Calculated properties

second transition state in the aqueous cleavage of the Si-N bond of Si(OSiH3)2(NH2)-NHSiH3 (a cluster model of silicon oxynitride) by HF2⁻ with NH4⁺, 3 further explicit waters, etchant at 1 mol/L, its parts already together, associative path; at this point: Si-F forms
functional: B3LYP-D4/C-PCM
Si–N(leaving group) distance: 1.742 Å
imaginary frequency (absolute value): 75 cm-1
incipient Si–F bond length: 2.482 Å
angle of the bond being formed to the leaving-group bond: 174 deg